Computed values

crystal, symmetry, system, theory, remark, result, measured
LaLuY2O6, P3m1, -, PBE, -, average volume per atom 14 Å^3/atom, -
W3MoS2Se6, -, "free-standing 2D crystal, isotropic in-plane strain of -3%", PW91, doubtful, electron affinity 3.5 eV, -
hcp ruthenium, -, -, GFN1-xTB (tight binding), without LO-TO splitting, highest phonon wavenumber at q = 0 (without LO–TO splitting) 197 cm⁻¹, -
Ruddlesden-Popper MnSr2O4, -, -, vdW-DF, -, largest atomic spin magnetic moment 2.619 μ_B, "ordered moment 2.42 μB (K2NiF4 type, for Mn, along c, neutron diffraction)"
W4S7Se, Pm, "-2.4% (001) biaxial strain, out-of-plane dimension fixed", HSE06@PBE, -, computed energy gap 1.3 eV, -
GeSi7, P-43m, "biaxial ε_∥ = -1.2%, (001) plane", LDA, -, average volume per atom 20 Å^3/atom, -
Pb8S6SeTe, R-3m, "ε_[0001] = -1.5%, uniaxial", LDA, -, computed minimum vertical band gap 0.373 eV, -
Zn4MgS5, R3m, -, MACE-MPA-0 (machine-learned potential), -, average volume per atom 21 Å^3/atom, -
MnFe2Pt9, P4/mmm, -, PET-OMat-S (machine-learned potential), -, heat of formation -0.3 eV atom⁻¹, -
FeLiS2O8, C2/m, "biaxial ε_∥ = -1.5%, (100) plane", SevenNet-l3i5 (machine-learned potential), -, energy relative to the unstrained structure 1.528 meV/atom; mean in-plane normal stress in the tension-positive convention -1.398 GPa, -
ZnIr, P6_3/mmc, using the IrSn cell parameters, optB88-vdW, doubtful, DOS within ~0.2 eV of E_F 1.446 states/eV per atom; average electron speed at the Fermi level 2.958 10⁵ m/s, -
MoWTe4, -, free-standing 2D crystal, BLYP, -, computed energy gap 1.2 eV, -